1. Zn₄Au₂Ca [P4₂/mnm, No. 136]: r2SCAN width of the energy range where the principal components of Re ε differ in sign 0.00 eV, mean imaginary part of the interband dielectric function from 800 to 2500 nm 39
2. In₄Pd₂CaSr [Amm2, No. 38]: r2SCAN real dielectric function ε_1(633 nm) -2.2, optical dielectric constant (imaginary part, 633 nm) 15
3. TiRhPtZn [F-43m]: r2SCAN R at λ = 450 nm 51 %, R at λ = 550 nm 42 %, R at λ = 633 nm 48 %, R at λ = 650 nm 48 %
4. Ni₂ScLaSi₂ [P3̄m1, No. 164]: r2SCAN EFG V_zz (Si) 3.06 ×10²¹ V/m², (V_xx − V_yy)/V_zz at the Si site 0.00